- CdHg₄Te₈Zn₃ (R3m, rhombohedral): PET-OMat-S (machine-learned potential) lowest zone-center optical phonon frequency (negative if imaginary) 13.98 cm^-1, κl,avg (300 K) 1.187 W m⁻¹ K⁻¹, lattice thermal conductivity perpendicular to the c axis at 300 K 1.279 W m⁻¹ K⁻¹, lattice thermal conductivity in the c direction at 300 K 1.002 W m⁻¹ K⁻¹, direction-averaged lattice contribution to the thermal conductivity at 300 K with every element isotopically pure 1.194 W m⁻¹ K⁻¹